Calculated properties

triclinic calcium magnesium molybdenum sulfide (CaMgMo6S8) in P1 / r²SCAN's harmonic phonons / ΔEg(ZPR) at fixed lattice constants with r²SCAN phonons: -93 meV / phonon-induced bandgap shift ΔEg at T = 300 K (r2SCAN phonons, no thermal expansion): -168 meV